{"formula": "zinc blende BP", "case": "substitutional nickel on the boron site, q = +1", "xc": "r²SCAN", "remark": "rough, as its electronic state depends on the k-points", "Ni off-site displacement Δr [Å]": 0.18}